Simulation summary

With r2SCAN, we obtain for WY2O6 in P212121, no. 19 (remark: without LO-TO splitting) a highest-frequency Γ mode without LO–TO splitting of 843 cm-1.
Calculations on BaTe2O6 in P312, no. 149 with r²SCAN+rVV10 yield a total magnetic moment per atom of 0.00 μ_B/atom.
With time-dependent LDA, we obtain for Re3BeAlSi4 in I4mm an energy loss at the strongest EEL peak by time-dependent density functional theory of 22.5 eV.
Calculations on CuAl2-type NiTa2 with r2SCAN yield a total magnetic moment per atom of 0.00 μ_B/atom.
With r2SCAN, we obtain for half-Heusler PdScSb in F-43m, no. 216 (temperature: 300) a lattice thermal conductivity along the most conductive direction at 300 K (BTE, r2SCAN) of 13.15 W/(m K), a smallest principal value of the lattice thermal conductivity tensor at 300 K from the Boltzmann transport equation with r²SCAN of 13.15 W/(m K), a max/min LTC anisotropy at 300 K (DFT-r2SCAN + BTE) of 1.00, an average LTC at 300 K excluding isotope scattering, from r2SCAN Boltzmann transport calculations of 13.55 W/(m K), an average phonon broadening relative to mode frequency at 300 K from the BTE with the r2SCAN functional of 0.5 % and an off-diagonal share of the lattice thermal conductivity at 300 K from r2SCAN Boltzmann transport of 0.0 %.
Calculations on Nb4C3 in Pm-3m with r²SCAN, from the optical spectrum yield a Drude plasma frequency of 4.28 eV.
With an independent-particle absorption spectrum (r²SCAN, shifted to G0W0's gap), we obtain for SnTiBa2O6 in P4mm, no. 99 a 230 nm birefringence of 0.205, an index of refraction at 230 nm of 2.68 and a calculated absorption onset relative to the band gap of 0.80 eV.
With r²SCAN+rVV10, we obtain for In3TlRbBr5 in P1, no. 1 a crystal density of 5.41 g/cm^3 and an atomization energy per atom of 2.86 eV atom⁻¹.